DFT results

| formula | space group | system | theory | bond length H-N (at the defect) [Å] | distance H···N (to the nearest acceptor that the defect's H faces) [Å] | net spin moment [μB] |
|---|---|---|---|---|---|---|
| wurtzite AlN | P63mc | vacancy of Al next to interstitial H, charge -1, C1 but nearly Cs symmetry | DFT-r2SCAN | 1.031 | 2.494 | 1 |